Calculated properties

* Rb2LiWCl6 (space group Fm-3m): r²SCAN+rVV10 calculated Eg 1.94 eV
* potassium ruthenium arsenide KRu2As2 (space group I4/mmm): r2SCAN excess of the DOS just below EF over the DOS just above EF 23 %, DOS on the side of EF with fewer states 0.44 per eV per atom
* TiSCl (space group I-4m2): r2SCAN largest atom-resolved magnetic moment 0.72 Bohr magnetons, saturation magnetization 0.00 T, energy gain of the FM state over the most stable alternative spin configuration -8.7 meV per magnetic atom
* Mo2BC (space group Cmcm): PBE density 8.56 g/cm^3, ΔE vs. competing phases 50 meV/atom, cohesive energy Ec 6.95 eV atom⁻¹, DOS at the Fermi level 0.37 per eV per atom [experimental value: density 8.74 g/cm³ (from unit cell)]
* K3PaSe4 (space group Cmcm): r²SCAN+rVV10 (remark: the crystal is unstable) energy cost of selenium loss to the elemental solid -0.13 eV per Se atom
* B4O5F2 (space group P1): r²SCAN+rVV10 magnetic moment 0.00 μB/atom
* TlBCl4 (space group P-1), compare: structure: PBEsol against the same structure PBEsol energy above the lower-energy polymorph reported for this attempt 74 meV/atom
* lanthanum magnesium tin oxide La2MgSnO6 (space group P2_1/c): r2SCAN magnetic moment 0.00 μB/atom